Calculated properties

With PBE+D4, we obtain for a neutral Cu vacancy (3-fold site) in covellite CuS in P63/mmc (36-atom cell) a density of electronic states g(E) within roughly 0.4 eV on either side of the Fermi level of 0.392 states/eV per atom.
Calculations on ZrHf2CN2 in C2 with DFT (PBE) yield a density of electronic states g(E) within roughly 0.4 eV on either side of the Fermi level of 0.259 states/eV per atom and a ΔE_mix vs. Immm ZrHf2N3 and Immm ZrHf2C3 of -54.63 meV per atom.
With PW91, we obtain for a Ge(Sn) center (site 2 of 2) in intermetallic Ag5NiSn2 in Pmm2, no. 25 (12.5% Ge) a density of electronic states g(E) within roughly 0.4 eV on either side of the Fermi level of 0.381 states/eV per atom.
With optB88-vdW, we obtain for a neutral Hf vacancy in HfAl3 in C2/m (32-atom cell) a density of electronic states g(E) within roughly 0.4 eV on either side of the Fermi level of 0.300 states/eV per atom.
With DFT (PBEsol), we obtain for a W(Li) center in intermetallic LiNiZn2 in Fm-3m, no. 225 (25% W) a density of electronic states g(E) within roughly 0.4 eV on either side of the Fermi level of 0.439 states/eV per atom.
Calculations on MoReS4 in C2/m with r2SCAN meta-GGA yield a density of electronic states g(E) within roughly 0.4 eV on either side of the Fermi level of 0.397 states/eV per atom.
With DFT (PBE), we obtain for intermetallic RuAu4 in R-3m, no. 166 (under +1.5% of biaxial strain in the (0001) plane ({111} on the underlying cubic axes)) a density of electronic states g(E) within roughly 0.4 eV on either side of the Fermi level of 0.689 states/eV per atom, a spin polarization near E_F of -3.59 % and a largest atomic spin magnetic moment of 0.909 μB.
Calculations on Ir2MoWO10 in Cm with r2SCAN meta-GGA yield a density of electronic states g(E) within roughly 0.4 eV on either side of the Fermi level of 0.272 states/eV per atom.